Calculations on the (101) Cd₂Hg₂GeS₆ surface in Cc with r2SCAN+rVV10 yield a surface energy of 0.52 J/m2.

With r2SCAN+rVV10, we obtain for the (100) orthorhombic molybdenum trioxide surface a surface energy of 0.21 J/m2.

With r2SCAN, we obtain for the (0001) AlLa₂I₃ surface in P3̄m1 a surface energy of 0.03 J/m2.

With r2SCAN+rVV10, we obtain for the (311) facet of tin disulfide (SnS₂) in Fd3̄m a surface energy of 0.56 J/m2.

With r2SCAN, we obtain for the (201̄) ordered ZnSnAs₀.₅P₁.₅ surface in C2 a surface energy of 0.78 J/m2.

With r2SCAN+rVV10, we obtain for the (011) ordered KIn₀.₅Ga₀.₅Sn₂ surface in P2₁2₁2₁ a surface energy of 0.65 J/m2.

With r2SCAN, we obtain for the (120) GaNi₂O₄ surface in Pmma (remark: may be polar) a surface energy of 1.45 J/m2.

With r2SCAN, we obtain for the (211) B₆TeO₁₂ surface in Pnnm a surface energy of 0.53 J/m2.

With r2SCAN, we obtain for the (001) facet of silver tungstate (Ag₂WO₄) in Pnnm a surface energy of 0.32 J/m2.

With r2SCAN+U, we obtain for the (010) surface of NiAlBO4 in Pnma a surface energy of 1.43 J/m2.

Calculations on the (112̄3) PbFrAt₃ surface in R3̄c with r2SCAN+rVV10 yield a surface energy of 0.21 J/m2.

With r2SCAN, we obtain for the (10-12) surface of MoZn2 in P63/mmc a surface energy of 2.09 J/m2.